Q: What does r²SCAN+rVV10 give for a (011̄2) slab of Mg₃TeSe₂ (P3̄m1, #164)?
A: The surface energy is 0.4 J/m2.

Task: estimate the r²SCAN+rVV10 result for a (101̄7) slab of ilmenite-type cadmium metatitanate.
Answer: surface energy 1.1 J/m2

Task: estimate the r²SCAN+rVV10 result for a (110) slab of AlLa₃O (Pm3̄m, #221).
Answer: surface energy 1.3 J/m2

Task: estimate the DFT (r2SCAN) result for a (001) slab of Ta₁₁ZrSi₂₄ (C2, #5).
Answer: surface energy 2.2 J/m2